DFT results

A surface Ta atom (bonded to 10 Ta, and to Zn of the adsorbate; level with the adsorbate-free surface's top heavy atom; one of 3 alike) beside reacted ZnEt2 (split into C2H5Zn (on Ta) and C2H5 (on Ta)) on bare Ta(110) slab (θ = 0.81 nm⁻²) was studied in RPBE ΔSCF on r2SCAN+rVV10 geometries (remark: its lab check passed, but had no case like this; other products may be lower), where its core-level Ta 4f7/2 binding energy (from the Fermi level, calibrated to one measured line) equals 21.86 eV and its core-level Ta 4f7/2 binding-energy shift (relative to the substrate's own line) equals 0.29 eV.